DFT results

rhombohedral B2 Ge1 Mg1 O6 [R3̄]
functional: Boltzmann equation in r2SCAN
fraction of the phonon thermal conductivity carried by interband tunneling at room temperature (r2SCAN BTE): 1.50 %
lattice thermal conductivity anisotropy ratio κ_max/κ_min at room temperature (BTE, r2SCAN): 1.70
minimum over directions of the lattice thermal conductivity κl at room temperature from r2SCAN Boltzmann transport: 13.15 W/(m·K)
mean relative phonon linewidth at room temperature (BTE, r2SCAN): 0.74 %
isotropic average of the lattice thermal conductivity at room temperature at the r2SCAN level: 19.25 W/(m·K)

tetragonal Be1 P4 Si2 Zn1 [I4̄2m]
functional: HSE06
net spin moment: 0.00 μB/atom